Calculated properties

When Os on Ga's site in zinc-blende GaP in F-43m (charge 0, spin 1/2, about C3v symmetry, nucleus: Ga with 4 P at 2.36 Å, 7.78 Å from the atom with the most spin, mean of 3 alike) is calculated with PBEsol on HSE06 geometries (remark: the isotropic part lacks core polarization), the A_iso(⁶⁹Ga) is 28.0 MHz and the ⁶⁹Ga anisotropic hyperfine parameter b (A∥ = a + 2b) is 1.04 MHz.
When the reaction O-H* + Sb(NMe2)3 → O-Sb(NMe2)2* + HNMe2 (first ligand exchange) on hydroxylated (0001) surface of α-Al2O3 with a bridging OH density of 15.3 nm⁻² (lateral cell area of 1.37 nm²) is calculated with r2SCAN+rVV10 (remark: not checked against measurements), the adsorption energy prior to reaction, negative for binding is -0.85 eV, the reaction energy from separated reactants to separated products is -0.94 eV, the reaction energy for the lowest-energy site found, between separated reactants and separated products is -1.07 eV and the reaction energy ΔE, separated reactants → adsorbed products (before desorption) is -0.55 eV.
When a layer of adsorbed C2H5C5H4 on an Ir(100) slab (lateral cell area: 1.86 nm²) is calculated with optB88-vdW//rev-vdW-DF2 (remark: not checked against measurements; a forced packing, past saturation), the average formation energy per adsorbate with respect to CH4 and H2 gases, 3.2 adsorbates/nm² is 4.89 eV and the average formation energy per adsorbate with respect to CH4 and H2 gases, 3.8 adsorbates/nm² is 5.40 eV.
When the Mg_Si–S_O pair in alpha-quartz silica in P3_221, trigonal (charge -1, spin 1/2, about C1 symmetry, nucleus: Mg with 3 O at 1.83 to 1.89 Å and 1 S at 2.53 Å, part of the defect, 2.53 Å from the atom with the most spin) is calculated with HSE (remark: the isotropic part lacks core polarization), the principal value of A(²⁵Mg) with the lowest magnitude is 1.05 MHz, the intermediate-magnitude principal value of the ²⁵Mg hyperfine tensor is 1.35 MHz and the ²⁵Mg HFC principal component Aii (largest in magnitude) is 1.44 MHz.
When inward hopping of H atoms at the stepped (211) facet of Rh (7 H per cell (9.9 nm⁻²), the most weakly adsorbed one diffusing from its most stable surface site to the most stable site within 2.15 Å depth while the others stay on the surface, no tunneling) is calculated with BEEF-vdW + harmonic transition-state theory on rescaled rev-vdW-DF2 geometries and vibrations (remark: not checked against measurements; the saddle leads to a state with another adatom moved), the log10 k (k in s⁻¹) at 200 °C is 5.1, the log10 k (k in s⁻¹) at 300 °C is 6.5 and the log10 k (k in s⁻¹) at 400 °C is 7.4.
We ran PBEsol ΔSCF on r2SCAN+rVV10 geometries on an O atom (bonded to C and Al, and to Zr of the surface) of intact adsorbed AlMe2(OiPr) on clean monoclinic ZrO2(-111) slab (adsorbate coverage of 0.75 per nm²) (remark: not checked against measurements) and found that its O 1s core-level shift (CLS) referenced to the O with bonded neighbors C and Al in the free Me2Al(OiPr) molecule is 0.04 eV.
When a C vacancy near the SiO2/4H-SiC(1-100) interface (4H-SiC side of interface 2, depth 2.1 Å, site with 4 Si neighbors) is calculated with HSE (remark: one site in one model; the defect moves or rebonds away from this site; this method missed its lab check), the isotropic hyperfine coupling constant A_iso of the 29Si nucleus with the most spin density, charge state +1 is -214.4 MHz.
When m-phase HfO2 (P21/c) containing strontium at 3.12% and molybdenum at 3.12% of all cations (no applied stress, one SQS realization with cell contents Hf30SrMoO64) is calculated with HSE (remark: not checked against measurements), the average high-frequency dielectric constant ε∞ is 4.33.
When the Ca_Hf–Ta_Hf pair in m-hafnia (charge 0, spin 1/2, about C1 symmetry, nucleus: Ca with 7 O at 2.25 to 2.37 Å, part of the defect, 2.35 Å from the atom with the most spin) is calculated with HSE (remark: this charge is never the stable one; the isotropic part lacks core polarization), the ⁴³Ca principal hyperfine constant A1 (smallest in magnitude) is -7.35 MHz, the ⁴³Ca principal hyperfine constant A2 (middle in magnitude) is -7.35 MHz and the Ca-43 hyperfine principal value with the largest modulus is -14.8 MHz.
We ran HSE on a Ge dangling bond (backed by two Si and one Ge) with B in place of the Ge near the interface of SiO2 on relaxed Si0.25Ge0.75(001) (1.4 Å into the Si0.25Ge0.75 from interface 1) (remark: one site in one model; this method missed its lab check) and found that its energy of the 0/-1 transition level relative to the valence-band edge of Si0.25Ge0.75 is 0.69 eV.
When the reaction W-O + HBr → W-Br + H-O of one molecule with one W-O bond in WO3 glass (final state, r(W–O) = 1.76 Å before reaction, one bond chosen for a low product energy, attacked WO_5, leaving OW_2, angle to the bond 126°) is calculated with r2SCAN+rVV10 (remark: a learned potential made the glass; its cells are open ones, with large voids; the molecule splits at another bond first), the attacked-W Bader charge is 2.90 e, the Bader charge q(O) of the leaving atom is -1.32 e, the net Bader charge on the reacting molecule's Br is -0.43 e and the AIM charge on the hydrogen atom being transferred is 0.64 e.
When GaMe3 adsorbed on bare rutile GeO2(110) (coverage 0.93 per nm², reacted: split into GaC2H6 (on O) and CH3 (on Ge), 1 Ga-C bond opened) is calculated with ωB97M-V//r2SCAN+rVV10 (remark: not checked against measurements; depends on the slab's thickness; other products may be lower), the reactive adsorption energy from the gas (negative if exothermic) is -2.84 eV.